DFT results

[DFT-r2SCAN] the Σ17 (530)[001] symmetric tilt grain boundary in rock-salt MgO (remark: a lower structure may exist): shortest Mg-Mg distance = 2.87 Å, shortest Mg-O distance = 1.97 Å, shortest O-O distance = 2.88 Å